GaAsO4 (gallium(III) arsenate) [C2221]; r2SCAN; phononic thermal conductivity κph parallel to the crystallographic a axis at 300 K from the BTE at the r2SCAN level 3.27 W m-1 K-1; κph(300 K) parallel to b from the Peierls–Boltzmann equation at the r²SCAN level 3.43 W m-1 K-1; c-axis κ_lat at 300 K from first-principles Boltzmann transport (r²SCAN) 5.59 W m-1 K-1; r2SCAN BTE mean free path Λ50 at 50% thermal conductivity accumulation at 300 K 29.9 nm; direction-averaged phonon thermal conductivity of the isotopically pure crystal at 300 K from the Boltzmann transport equation with r2SCAN 4.10 W m-1 K-1; four-phonon (4ph) share of scattering among the phonons responsible for heat transport at 300 K from the Peierls–Boltzmann equation in r2SCAN 39.7 %